Task: estimate the r2SCAN result for the oxygen–oxygen complex (OP–OP) in zinc-blende indium phosphide (charge 0, C2v symmetry, local vibrational mode: the 5th highest of 5, shared by the defect's O and O, in a phonon gap).
Answer: angle of the motion from a ⟨111⟩ direction (for the other of the defect's two O) 4 degrees